Simulation summary

Calculations on an O atom (bonded to 2 Si at 1.71 to 1.76 Å and 1 Zr at 2.16 Å; 1.5 Å from the defect's centre; 0.7 Å into the amorphous SiO2 from the interface) at an O vacancy (charge +2; 0.3 Å into the amorphous Hf0.5Zr0.5O2 from the interface) in a stack of a-Hf0.5Zr0.5O2-coated a-SiO2 with PBEsol ΔSCF on HSE06 geometries (remark: atoms' shifts narrowly missed their lab check; one small model of the interface; includes a wider rearrangement of the stack; atoms move off their sites) yield a core-level O 1s binding-energy shift (relative to the same atom without the defect) of 3.19 eV, an initial-state part of the O 1s shift (relative to the same atom without the defect) of 2.88 eV and a final-state (screening) part of the O 1s shift (relative to the same atom without the defect) of 0.31 eV.
With ωB97X-D3(BJ), we obtain for the reactant complex of the gas-phase protolysis ZrF4 + H2O2 → Zr(OOH)F3 + HF (singlet) a Zr-F distance (bond that the reaction breaks) of 1.95 Å, a Zr-F Mayer bond order (bond that the reaction breaks) of 0.78, a H-O distance (bond that the reaction breaks) of 0.98 Å, a H-O Mayer bond order (bond that the reaction breaks) of 0.94, a Zr-O distance (bond that the reaction forms) of 2.41 Å and a Zr-O Mayer bond order (bond that the reaction forms) of 0.26.
With rev-vdW-DF2, we obtain for Si2H6 adsorbed on Si-terminated PtSi(011) (axes b < a < c) precovered with 3.8 CH2CHCH2 per nm² (1.58 nm² cell) a longest Si-H bond length within the adsorbate of 1.50 Å and a Si-Si bond length within the adsorbate of 2.35 Å.
Calculations on an O atom (neighbours Ga at 1.89 Å (which has 4 O), Zn at 1.91 Å (3 O), Zn at 2.08 Å (4 O), Zn at 2.11 Å (4 O); 2.95 Å from the defect) at an O vacancy holding one H (charge +1; as H on metal; the missing O was bonded to 1 Ga and 2 Zn; nearest metals Ga at 1.8 Å, Zn at 1.9 Å, Zn at 2.6 Å, Zn at 3.4 Å and Ga at 3.4 Å) in gallium zinc oxide (amorphous, 1 Ga per 2 Zn) with r²SCAN (remark: such values missed their lab check; a learned potential made the glass) yield a quadrupole coupling C_Q of ¹⁷O of 2.15 MHz and a field-gradient asymmetry η of 0.81.